Calculated properties

At the r²SCAN+rVV10 level, Al2Te3 [Cc, no. 9] shows an average volume per atom of 32 Å^3/atom. At the r²SCAN+rVV10 level, CuGa3As2Te2 [P-4m2] shows an average volume per atom of 25 Å^3/atom. According to DFT-r2SCAN, Be3ZnO4 [I-42m, no. 121] has an average volume per atom of 8 Å^3/atom. At the DFT-r2SCAN level, Ag2CdSnTe4 [I-42m] shows an average volume per atom of 34 Å^3/atom.